Relaxed structures from a DFT study of these cases:
- a Si vacancy with 3 N in place of 3 C beside it near the interface of nitrided SiO2 on the polar faces of 4H-SiC
- a Si vacancy near the interface of nitrided SiO2 on the polar faces of 4H-SiC

They can include metastable forms and reference structures, such as a clean host or a free molecule. Learned potentials proposed many of the starting structures, and made any amorphous part.

A periodic cell (C80H3N16O62Si121, charge +3), relaxed in r2SCAN:
282
Lattice="11.0972 0 0 -0.4268 11.089 0 -0.4669 -0.38 26.8402" pbc="T T T"
C 7.981 0.711 0.547
C 2.016 2.065 0.727
C 3.262 7.272 0.667
C 0.214 7.933 0.67
C 10.12 2.948 0.805
C 6.319 6.516 0.752
N 4.997 1.386 0.939
C 1.202 5.053 0.877
N 8.376 8.794 0.906
N 5.397 9.582 0.881
N 10.537 10.979 0.917
N 7.083 3.616 0.984
N 4.178 4.284 0.993
N 9.235 5.832 1.022
N 2.444 10.266 0.96
Si 7.101 10.028 1.248
Si 9.716 1.15 1.308
Si 6.675 1.908 1.348
Si 5.021 7.882 1.286
Si 1.989 8.589 1.343
Si 10.042 9.31 1.303
Si 1.567 0.344 1.368
Si 3.743 2.588 1.369
Si 0.752 3.328 1.435
Si 8.766 4.137 1.433
Si 5.826 4.774 1.444
Si 2.929 5.501 1.437
Si 8.046 7.088 1.412
Si 4.134 10.778 1.369
Si -0.169 6.239 1.472
C 9.68 1.14 3.225
C 4.977 7.776 3.196
C 1.986 8.5 3.233
C 10.125 9.241 3.224
C 7.121 10.036 3.19
C 1.571 0.387 3.268
C 6.702 1.864 3.251
C 3.701 2.595 3.277
C 0.735 3.336 3.312
C 8.822 4.093 3.309
C 5.843 4.833 3.315
C 2.869 5.567 3.308
C -0.13 6.291 3.327
C 7.965 7.061 3.29
C 4.132 10.745 3.265
Si 6.266 0.154 3.886
Si 3.271 0.88 3.917
Si 0.291 1.613 3.91
Si 8.395 2.362 3.899
Si 5.411 3.094 3.91
Si 2.44 3.833 3.93
Si 10.535 4.564 3.935
Si 7.545 5.33 3.93
Si 4.567 6.066 3.915
Si 1.578 6.79 3.919
Si 9.681 7.543 3.916
Si 6.691 8.31 3.865
Si 3.702 9.026 3.878
Si 0.712 9.764 3.898
Si 8.824 10.505 3.853
C 6.263 0.143 5.789
C 3.272 0.878 5.821
C 0.295 1.61 5.814
C 8.401 2.355 5.795
C 5.413 3.098 5.802
C 2.436 3.841 5.817
C 10.541 4.573 5.819
C 7.549 5.324 5.814
C 4.566 6.068 5.805
C 1.578 6.801 5.812
C 9.68 7.541 5.803
C 6.683 8.286 5.77
C 3.702 9.012 5.779
C 0.721 9.754 5.803
C 8.826 10.489 5.761
Si 9.681 1.118 6.416
Si 6.694 1.864 6.421
Si 3.712 2.604 6.439
Si 0.732 3.341 6.434
Si 8.829 4.083 6.424
Si 5.843 4.825 6.429
Si 2.864 5.566 6.436
Si -0.131 6.304 6.428
Si 7.97 7.048 6.422
Si 4.987 7.785 6.424
Si 2.004 8.521 6.438
Si 10.107 9.262 6.421
Si 7.118 9.997 6.408
Si 4.132 10.731 6.431
Si 1.577 0.383 6.473
C 9.674 1.121 8.301
C 6.68 1.873 8.307
C 3.704 2.611 8.323
C 0.726 3.35 8.319
C 8.825 4.09 8.305
C 5.837 4.828 8.314
C 2.859 5.569 8.322
C -0.137 6.318 8.311
C 7.969 7.052 8.31
C 4.983 7.786 8.31
C 2 8.531 8.329
C 10.106 9.274 8.306
C 7.113 9.998 8.297
C 4.124 10.734 8.325
C 1.572 0.389 8.415
Si 7.953 0.631 8.923
Si 4.973 1.37 8.944
Si 10.109 2.85 8.901
Si 7.121 3.596 8.939
Si 1.151 5.092 8.938
Si 9.258 5.815 8.938
Si 6.264 6.551 8.948
Si 0.289 8.045 8.942
Si 8.401 8.774 8.946
Si -0.158 -0.108 8.98
Si 2.014 2.136 8.987
Si 4.142 4.334 8.964
Si 3.283 7.291 8.962
Si 5.411 9.498 8.958
Si 2.441 10.227 9.023
N 2.061 2.37 10.737
N 10.293 10.934 10.729
C 7.915 0.64 10.805
C 4.914 1.359 10.836
C 10.145 2.82 10.781
C 7.133 3.594 10.831
C 1.142 5.127 10.834
C 9.269 5.814 10.834
C 6.268 6.551 10.839
C 0.29 8.104 10.834
C 8.402 8.772 10.837
N 2.584 10.078 10.785
C 4.158 4.338 10.867
C 3.277 7.286 10.854
C 5.408 9.492 10.854
Si 9.643 1.088 11.339
Si 0.758 3.376 11.324
Si 6.65 1.873 11.441
Si 8.862 4.067 11.429
Si 7.973 7.054 11.444
Si 3.663 2.617 11.456
Si 5.866 4.833 11.483
Si 2.867 5.579 11.469
Si -0.132 6.359 11.465
Si 4.981 7.762 11.499
Si 2.005 8.547 11.474
Si 10.101 9.331 11.454
Si 7.1 9.994 11.457
Si 4.091 10.707 11.466
C 9.675 1.078 13.215
C 0.731 3.196 13.179
C 6.695 1.88 13.304
C 8.887 4.054 13.35
C 7.986 7.059 13.304
C 7.091 9.995 13.34
C 3.705 2.594 13.376
C 5.904 4.834 13.388
C 2.858 5.559 13.367
C -0.131 6.323 13.382
C 4.966 7.732 13.418
C 1.973 8.496 13.354
C 10.12 9.324 13.364
C 4.111 10.717 13.356
Si 0.343 1.423 13.478
Si 2.43 3.843 13.848
Si 10.6 4.575 13.845
C 1.61 0.346 13.877
Si 8.428 2.334 13.899
Si 7.636 5.343 13.935
Si 3.676 8.987 13.949
Si 8.781 10.497 13.936
Si 6.252 0.156 13.958
Si 5.462 3.129 14.009
Si 9.652 7.614 13.956
Si 6.686 8.263 13.987
Si 3.325 0.877 14.098
Si 4.577 5.987 14.059
Si 1.575 6.748 14.077
Si 0.722 9.701 14.142
C 0.842 3.72 14.787
O 8.487 2.153 15.523
H 0.62 2.932 15.509
O 7.946 5.433 15.538
H 6.702 8.256 15.467
O 3.479 8.922 15.566
O 8.596 10.717 15.561
N 6.357 0.419 15.691
O 3.729 1.001 15.687
O 4.536 5.665 15.682
N 9.494 7.759 15.664
N 5.438 3.123 15.754
N 1.644 6.743 15.845
N 0.737 9.324 15.861
Si 7.983 0.737 16.199
Si 5.145 1.488 16.338
Si 2.15 8.375 16.328
Si 8.994 6.293 16.435
O 10.371 5.394 16.625
Si 5.029 4.506 16.75
Si -0.629 8.724 16.741
Si 0.618 6.192 17.176
O 6.131 5.198 17.712
O 0.005 7.599 17.731
O 7.971 0.876 17.77
O 3.925 3.916 17.815
O 8.262 6.732 17.768
O 2.619 8.301 17.84
O 5.014 1.558 17.947
O 9.76 9.647 17.853
Si 6.895 6.358 18.545
O 1.155 5.593 18.6
O 5.997 7.698 18.674
O 0.299 0.618 18.816
Si 4.024 2.586 18.766
O 2.563 1.924 18.915
Si 10.022 10.452 19.236
Si 7.641 0.392 19.28
O 2.075 10.358 19.308
O 6.041 10.353 19.303
Si 2.492 8.8 19.364
Si 1.754 0.691 19.537
Si 5.561 8.848 19.735
O 9.016 -0.244 19.799
O 7.439 5.82 19.957
Si 0.691 6.332 20.025
O 3.972 8.762 19.995
O 7.418 1.738 20.137
O 10.152 6.196 20.122
O 1.448 7.787 20.093
O 4.604 2.838 20.24
O -0.366 9.787 20.57
Si 8.813 5.514 20.765
O 8.93 3.89 20.869
O 1.479 0.818 21.143
O 6.262 8.46 21.131
Si 7.921 2.71 21.347
O 1.203 5.61 21.393
Si 5.126 2.625 21.753
Si 0.231 10.665 21.823
O 6.549 3.384 21.912
O 5.419 1.074 22.15
O 8.59 6.13 22.238
O 7.614 10.432 22.176
O 8.651 1.846 22.512
Si 6.618 9.213 22.498
O 10.553 0.076 22.759
O 3.999 3.13 22.783
O 1.263 9.893 22.815
Si 8.995 0.34 22.998
Si 1.311 5.765 22.989
O 5.31 9.805 23.238
O 2.37 6.908 23.437
Si 5.276 0.231 23.523
Si 7.738 6.621 23.495
O 7.331 8.167 23.461
O 1.836 4.371 23.588
O 6.409 5.709 23.69
O -0.071 6.141 23.74
O 3.723 0.211 23.899
Si 3.195 3.661 24.061
Si 2.029 10.355 24.167
O 8.657 0.033 24.578
O 6.144 0.86 24.77
O 4.201 4.685 24.823
Si 5.302 5.86 24.836
O 8.649 6.559 24.822
O 4.585 7.317 24.756
Si 2.99 7.531 24.775
O 2.542 9.048 24.962
O 1.502 0.128 25.146
O 2.66 2.535 25.101
Si 10.133 6.053 25.074
O -0.054 2.17 25.22
O 8.258 2.389 25.361
Si 7.605 0.875 25.487
O 9.988 4.485 25.484
Si 1.423 1.655 25.677
Si 9.73 2.92 25.815
O 2.512 6.695 26.133
O -0.274 7.17 26.126
O 6.138 5.877 26.229
H 0.781 4.669 26.627

A periodic cell (C80H3N16O62Si121, charge +1), relaxed in HSE06:
282
Lattice="11.0972 0 0 -0.4268 11.089 0 -0.4669 -0.38 26.8402" pbc="T T T"
C 7.988 0.707 0.574
C 3.281 7.299 0.72
C 0.198 7.951 0.711
C 2.027 2.067 0.751
C 10.127 2.946 0.839
C 6.332 6.525 0.78
C 1.209 5.064 0.907
N 8.37 8.794 0.932
N 5.399 9.576 0.913
N 10.541 10.977 0.944
N 5.002 1.386 0.97
N 7.091 3.616 1.014
N 4.189 4.29 1.021
N 2.444 10.257 0.986
N 9.243 5.83 1.051
Si 9.727 1.142 1.345
Si 5.02 7.862 1.315
Si 10.042 9.295 1.333
Si 7.099 10.017 1.288
Si 1.573 0.333 1.398
Si 6.679 1.91 1.382
Si 3.754 2.595 1.403
Si 8.042 7.083 1.436
Si 1.984 8.558 1.365
Si 4.132 10.768 1.402
Si 0.761 3.336 1.464
Si 8.772 4.143 1.468
Si 5.838 4.786 1.471
Si 2.94 5.524 1.46
Si -0.166 6.255 1.501
C 4.985 7.781 3.23
C 10.122 9.248 3.25
C 7.123 10.039 3.218
C 1.571 0.39 3.29
C 9.68 1.143 3.253
C 6.705 1.865 3.277
C 3.704 2.598 3.301
C 0.74 3.339 3.335
C 8.827 4.095 3.336
C 5.85 4.837 3.338
C 2.874 5.574 3.33
C 7.973 7.064 3.312
C 1.982 8.508 3.266
C 4.132 10.745 3.29
C -0.126 6.295 3.354
Si 6.268 0.149 3.903
Si 3.274 0.878 3.931
Si 0.296 1.611 3.926
Si 8.401 2.361 3.918
Si 5.417 3.097 3.925
Si 2.446 3.839 3.944
Si 7.552 5.336 3.948
Si 4.575 6.072 3.932
Si 1.584 6.797 3.937
Si 9.684 7.546 3.932
Si 6.691 8.306 3.88
Si 3.702 9.015 3.888
Si 0.717 9.755 3.911
Si 8.831 10.497 3.873
Si 10.542 4.569 3.953
C 6.263 0.146 5.805
C 3.273 0.882 5.835
C 0.296 1.616 5.83
C 8.402 2.36 5.814
C 5.415 3.102 5.817
C 2.437 3.846 5.831
C 10.543 4.578 5.836
C 7.552 5.33 5.831
C 4.569 6.072 5.821
C 1.581 6.805 5.829
C 9.684 7.547 5.821
C 6.688 8.29 5.786
C 3.704 9.014 5.795
C 0.722 9.76 5.819
C 8.827 10.494 5.781
Si 9.679 1.123 6.42
Si 6.691 1.869 6.424
Si 3.71 2.61 6.44
Si 0.73 3.347 6.437
Si 8.828 4.09 6.427
Si 5.843 4.832 6.432
Si 2.864 5.574 6.439
Si -0.131 6.314 6.431
Si 7.971 7.06 6.426
Si 4.988 7.795 6.426
Si 2.004 8.53 6.438
Si 10.107 9.272 6.423
Si 7.118 10.005 6.411
Si 4.13 10.736 6.431
Si 1.574 0.388 6.476
C 9.676 1.124 8.309
C 6.681 1.875 8.313
C 3.707 2.614 8.329
C 0.729 3.354 8.326
C 8.827 4.093 8.312
C 5.841 4.831 8.321
C 2.863 5.572 8.329
C -0.133 6.321 8.318
C 7.972 7.055 8.319
C 4.986 7.788 8.317
C 2.002 8.534 8.333
C 10.108 9.276 8.313
C 7.115 9.999 8.304
C 4.125 10.735 8.331
C 1.575 0.392 8.423
Si 7.952 0.635 8.915
Si 4.972 1.372 8.936
Si 10.109 2.854 8.895
Si 7.12 3.599 8.932
Si 1.151 5.098 8.931
Si 9.258 5.821 8.931
Si 6.264 6.557 8.942
Si 0.29 8.052 8.934
Si 8.401 8.78 8.94
Si -0.157 -0.104 8.974
Si 2.013 2.139 8.98
Si 4.142 4.338 8.957
Si 3.283 7.298 8.954
Si 5.411 9.503 8.951
Si 2.44 10.232 9.017
N 2.063 2.377 10.734
N 10.289 10.935 10.728
C 7.911 0.64 10.799
C 4.913 1.358 10.832
C 10.148 2.82 10.778
C 7.134 3.594 10.827
C 1.144 5.133 10.831
C 9.273 5.815 10.831
C 6.27 6.552 10.837
C 0.293 8.108 10.831
C 8.404 8.774 10.835
N 2.588 10.076 10.78
C 4.161 4.341 10.864
C 3.279 7.287 10.851
C 5.41 9.492 10.851
Si 9.637 1.087 11.322
Si 0.761 3.383 11.307
Si 6.648 1.873 11.423
Si 3.667 2.621 11.438
Si 8.865 4.067 11.411
Si -0.129 6.365 11.448
Si 7.977 7.054 11.427
Si 10.099 9.332 11.438
Si 7.101 9.993 11.44
Si 4.094 10.702 11.447
Si 5.87 4.835 11.467
Si 2.872 5.581 11.453
Si 4.984 7.762 11.483
Si 2.011 8.547 11.456
C 9.675 1.078 13.2
C 0.731 3.195 13.166
C 6.694 1.881 13.29
C 8.889 4.053 13.334
C 7.99 7.06 13.292
C 1.971 8.495 13.346
C 7.089 9.996 13.326
C 4.11 10.716 13.344
Si 0.35 1.416 13.445
C 3.705 2.597 13.362
C 5.908 4.834 13.379
C 2.86 5.561 13.355
C -0.13 6.326 13.368
C 4.967 7.731 13.408
C 10.119 9.327 13.354
Si 2.428 3.844 13.821
Si 10.603 4.576 13.815
Si 6.249 0.157 13.933
C 1.608 0.349 13.855
Si 8.43 2.332 13.874
Si 7.643 5.343 13.914
Si 9.656 7.615 13.936
Si 3.676 8.985 13.931
Si 8.779 10.5 13.914
Si 5.459 3.128 13.987
Si 4.578 5.985 14.04
Si 6.687 8.264 13.964
Si 3.32 0.876 14.069
Si 1.574 6.747 14.06
Si 0.723 9.709 14.122
C 0.84 3.716 14.751
H 6.71 8.26 15.444
O 8.482 2.155 15.502
H 0.623 2.933 15.476
O 7.962 5.433 15.517
O 3.477 8.911 15.549
O 8.588 10.72 15.542
N 9.502 7.757 15.649
N 6.351 0.423 15.669
O 3.727 1.003 15.661
N 5.432 3.122 15.738
O 4.534 5.656 15.666
N 1.641 6.737 15.835
N 0.737 9.324 15.841
Si 7.975 0.741 16.167
Si 5.138 1.488 16.307
Si 2.139 8.373 16.297
Si 9.002 6.294 16.413
O 10.372 5.394 16.627
Si 5.028 4.501 16.728
Si -0.618 8.72 16.717
Si 0.617 6.196 17.164
O 7.964 0.877 17.74
O 6.127 5.2 17.692
O 8.255 6.733 17.74
O 0.003 7.598 17.717
O 3.939 3.914 17.813
O 2.6 8.322 17.815
O 9.789 9.647 17.84
O 5.005 1.552 17.919
Si 6.899 6.352 18.523
O 1.147 5.601 18.597
Si 4.025 2.575 18.748
O 6.003 7.689 18.672
O 0.297 0.628 18.802
O 2.559 1.922 18.888
Si 7.64 0.383 19.244
Si 10.028 10.456 19.219
Si 2.482 8.806 19.34
O 6.042 10.345 19.268
O 2.069 10.365 19.313
Si 1.749 0.698 19.524
Si 5.558 8.849 19.717
O 9.011 -0.258 19.758
O 7.448 5.808 19.927
Si 0.684 6.338 20.024
O 3.967 8.762 19.956
O 7.419 1.72 20.113
O 10.146 6.185 20.118
O 1.439 7.796 20.07
O 4.588 2.795 20.232
O -0.366 9.821 20.57
O 8.921 3.869 20.837
Si 8.808 5.495 20.754
O 1.471 0.848 21.123
O 6.242 8.486 21.121
Si 7.908 2.696 21.323
O 1.188 5.648 21.404
Si 5.117 2.615 21.749
Si 0.23 10.702 21.823
O 6.537 3.384 21.864
O 5.438 1.08 22.173
O 8.568 6.088 22.226
O 7.655 10.407 22.165
O 8.62 1.837 22.496
Si 6.637 9.21 22.493
O 10.551 0.12 22.749
O 3.995 3.125 22.773
O 1.264 9.942 22.811
Si 8.989 0.344 23.004
Si 1.293 5.772 23.011
O 5.353 9.821 23.248
O 7.347 8.138 23.42
Si 5.3 0.236 23.548
O 1.84 4.363 23.546
Si 7.734 6.589 23.495
O 2.339 6.912 23.469
O 6.4 5.698 23.702
O -0.09 6.111 23.766
O 3.744 0.207 23.897
Si 3.19 3.666 24.054
Si 2.04 10.368 24.175
O 8.644 0.03 24.572
O 4.578 7.32 24.703
O 6.159 0.861 24.792
O 4.195 4.688 24.8
O 8.644 6.537 24.81
Si 2.983 7.524 24.809
Si 5.291 5.87 24.852
O 2.547 9.054 24.94
O 1.522 0.148 25.148
O 2.652 2.546 25.093
Si 10.127 6.054 25.121
O -0.045 2.176 25.253
O 8.282 2.369 25.383
Si 7.618 0.867 25.526
O 9.979 4.479 25.512
Si 1.433 1.665 25.709
Si 9.74 2.92 25.859
O 6.103 5.882 26.243
O 2.535 6.723 26.158
O -0.306 7.146 26.16
H 0.78 4.686 26.658

A periodic cell (C80H3N16O62Si121, net moment 1 μB), relaxed in HSE06:
282
Lattice="11.0972 0 0 -0.4268 11.089 0 -0.4669 -0.38 26.8402" pbc="T T T"
C 7.992 0.702 0.564
C 2.031 2.062 0.74
C 3.286 7.295 0.712
C 0.203 7.946 0.702
C 10.13 2.941 0.827
C 6.335 6.521 0.771
C 1.213 5.059 0.894
N 8.374 8.789 0.92
N 5.404 9.57 0.901
N 10.545 10.972 0.929
N 5.006 1.379 0.956
N 7.094 3.61 0.999
N 4.192 4.285 1.005
N 9.246 5.825 1.037
N 2.449 10.251 0.973
Si 9.731 1.135 1.337
Si 5.024 7.857 1.312
Si 10.046 9.29 1.325
Si 7.103 10.01 1.283
Si 1.577 0.326 1.389
Si 6.683 1.904 1.374
Si 3.759 2.589 1.394
Si 8.045 7.079 1.429
Si 1.989 8.553 1.358
Si 4.137 10.761 1.395
Si 0.765 3.332 1.454
Si 8.774 4.138 1.459
Si 5.841 4.78 1.46
Si 2.944 5.519 1.45
Si -0.163 6.251 1.492
C 9.684 1.136 3.239
C 4.99 7.776 3.221
C 10.126 9.242 3.236
C 7.127 10.033 3.208
C 1.576 0.381 3.276
C 6.71 1.857 3.263
C 3.71 2.591 3.287
C 0.744 3.333 3.319
C 8.829 4.089 3.322
C 5.854 4.832 3.323
C 2.88 5.568 3.316
C -0.122 6.291 3.341
C 7.976 7.06 3.3
C 1.988 8.502 3.255
C 4.137 10.737 3.279
Si 6.273 0.143 3.899
Si 3.28 0.87 3.922
Si 0.301 1.603 3.914
Si 8.406 2.354 3.909
Si 5.426 3.092 3.915
Si 2.452 3.833 3.932
Si 10.545 4.563 3.941
Si 7.555 5.331 3.939
Si 4.581 6.066 3.924
Si 1.588 6.791 3.929
Si 9.687 7.542 3.924
Si 6.696 8.301 3.878
Si 3.706 9.008 3.886
Si 0.721 9.746 3.903
Si 8.835 10.489 3.866
C 6.27 0.139 5.798
C 3.28 0.873 5.819
C 0.301 1.605 5.81
C 8.409 2.352 5.799
C 5.43 3.096 5.798
C 2.445 3.838 5.81
C 10.546 4.572 5.816
C 7.554 5.327 5.816
C 4.577 6.066 5.807
C 1.585 6.796 5.815
C 9.685 7.543 5.807
C 6.691 8.285 5.782
C 3.708 9.006 5.789
C 0.726 9.746 5.806
C 8.831 10.482 5.768
Si 9.685 1.109 6.407
Si 6.702 1.861 6.425
Si 3.726 2.604 6.418
Si 0.734 3.341 6.418
Si 8.83 4.086 6.414
Si 5.849 4.826 6.429
Si 2.874 5.567 6.426
Si -0.131 6.309 6.418
Si 7.975 7.054 6.426
Si 4.991 7.787 6.429
Si 2.007 8.519 6.439
Si 10.112 9.264 6.425
Si 7.124 10 6.416
Si 4.135 10.728 6.429
Si 1.578 0.374 6.461
C 9.682 1.105 8.282
C 6.696 1.864 8.311
C 3.732 2.608 8.286
C 0.731 3.346 8.292
C 8.824 4.091 8.284
C 5.844 4.824 8.314
C 2.875 5.565 8.302
C -0.137 6.318 8.292
C 7.977 7.048 8.314
C 4.989 7.78 8.318
C 2.005 8.519 8.333
C 10.114 9.269 8.313
C 7.122 9.995 8.307
C 4.131 10.725 8.323
C 1.581 0.374 8.389
Si 7.973 0.631 8.937
Si 4.982 1.366 8.932
Si 2.04 2.122 8.911
Si 10.093 2.838 8.856
Si 7.125 3.594 8.933
Si 1.159 5.107 8.896
Si 9.265 5.81 8.93
Si 6.269 6.548 8.946
Si 0.289 8.036 8.943
Si 8.406 8.773 8.945
Si -0.151 -0.107 8.981
Si 4.143 4.329 8.955
Si 3.286 7.28 8.965
Si 5.418 9.496 8.956
Si 2.443 10.221 9.01
N 2.102 2.342 10.624
C 10.118 2.805 10.699
N 10.311 10.931 10.735
C 7.954 0.643 10.828
C 4.921 1.353 10.822
C 7.135 3.591 10.822
C 1.152 5.136 10.757
C 9.276 5.802 10.826
C 6.273 6.544 10.837
C 0.289 8.084 10.842
C 8.407 8.767 10.835
N 2.588 10.066 10.773
C 4.156 4.33 10.862
C 3.277 7.262 10.868
C 5.417 9.486 10.854
Si 0.763 3.34 11.12
Si 9.706 1.111 11.394
Si 6.658 1.868 11.426
Si 3.649 2.609 11.432
Si 8.878 4.049 11.417
Si 7.985 7.043 11.429
Si 10.104 9.327 11.439
Si 7.115 9.998 11.448
Si 4.099 10.7 11.438
Si 5.866 4.824 11.472
Si 2.845 5.542 11.487
Si -0.12 6.315 11.472
Si 4.984 7.751 11.491
Si 2.009 8.531 11.455
C 0.762 3.29 12.844
C 9.733 1.156 13.285
C 6.667 1.885 13.291
C 8.906 4.044 13.327
C 7.995 7.057 13.292
C 1.961 8.515 13.345
C 7.103 10.011 13.334
C 4.098 10.715 13.336
C 3.657 2.603 13.354
C 5.903 4.832 13.381
C 2.821 5.505 13.42
C -0.131 6.261 13.414
C 4.963 7.724 13.412
C 10.116 9.332 13.354
Si -0.37 4.385 13.847
Si 6.244 0.162 13.927
Si 0.334 1.845 13.917
Si 8.407 2.348 13.88
Si 2.203 3.742 13.881
Si 7.665 5.325 13.905
Si 9.674 7.589 13.932
Si 3.672 8.983 13.925
Si 8.803 10.555 13.924
C 1.553 0.441 13.957
Si 5.412 3.129 13.97
Si 4.55 5.963 14.046
Si 6.696 8.264 13.961
Si 3.338 0.901 14.067
Si 1.561 6.736 14.062
Si 0.702 9.729 14.108
C 0.7 3.353 15.158
H 6.715 8.259 15.441
O 8.419 2.179 15.519
O 7.962 5.437 15.517
O 3.471 8.925 15.546
N 9.507 7.766 15.65
O 8.583 10.735 15.562
N 6.333 0.415 15.671
O 3.714 0.991 15.669
N 5.403 3.121 15.733
O 4.55 5.678 15.685
N 1.625 6.769 15.848
N 0.729 9.368 15.837
Si 7.955 0.752 16.164
H 0.659 3.342 16.244
Si 5.126 1.491 16.302
Si 2.13 8.4 16.291
Si 8.992 6.307 16.408
Si 5.023 4.502 16.721
O 10.355 5.427 16.685
Si -0.627 8.742 16.709
Si 0.606 6.232 17.17
O 7.942 0.878 17.743
O 6.128 5.183 17.702
O 8.231 6.764 17.728
O 0.014 7.646 17.729
O 3.937 3.928 17.823
O 2.596 8.371 17.814
O 9.776 9.67 17.836
O 4.99 1.553 17.919
Si 6.889 6.352 18.511
O 1.153 5.634 18.602
Si 4.023 2.586 18.743
O 5.978 7.68 18.682
O 0.293 0.645 18.806
O 2.552 1.947 18.907
Si 7.632 0.388 19.242
Si 10.021 10.472 19.212
Si 2.476 8.83 19.341
O 6.042 10.341 19.283
O 2.068 10.391 19.339
Si 1.742 0.721 19.532
Si 5.548 8.846 19.72
O 9.009 -0.237 19.765
O 7.45 5.816 19.92
Si 0.685 6.362 20.02
O 3.959 8.776 19.967
O 7.409 1.725 20.116
O 10.147 6.201 20.122
O 1.439 7.819 20.081
O 4.594 2.798 20.23
O -0.373 9.832 20.564
Si 8.807 5.505 20.743
O 8.921 3.877 20.835
O 1.451 0.869 21.132
O 6.231 8.478 21.127
Si 7.908 2.701 21.317
O 1.189 5.66 21.398
Si 5.121 2.616 21.742
Si 0.223 10.708 21.817
O 6.541 3.387 21.87
O 5.443 1.082 22.17
O 8.566 6.093 22.219
O 7.647 10.407 22.159
O 8.623 1.838 22.488
Si 6.632 9.209 22.491
O 10.546 0.111 22.755
O 3.998 3.123 22.769
O 1.264 9.946 22.799
Si 8.984 0.343 22.997
Si 1.292 5.776 23.002
O 5.352 9.823 23.252
O 7.347 8.141 23.421
Si 5.3 0.24 23.544
O 1.841 4.367 23.534
Si 7.734 6.591 23.489
O 2.337 6.915 23.463
O 6.399 5.7 23.692
O -0.091 6.109 23.758
O 3.743 0.212 23.887
Si 3.19 3.667 24.045
Si 2.04 10.37 24.162
O 8.636 0.027 24.564
O 4.58 7.322 24.688
O 6.156 0.866 24.79
O 4.194 4.691 24.79
Si 5.291 5.872 24.843
O 8.644 6.534 24.803
Si 2.985 7.527 24.8
O 2.551 9.058 24.926
O 1.522 0.149 25.136
O 2.65 2.548 25.082
Si 10.127 6.05 25.114
O -0.043 2.174 25.241
O 8.283 2.366 25.372
Si 7.616 0.865 25.523
O 9.979 4.475 25.497
Si 1.433 1.664 25.701
Si 9.741 2.915 25.851
O 2.541 6.726 26.148
O -0.302 7.143 26.149
O 6.103 5.886 26.231
H 0.784 4.683 26.645
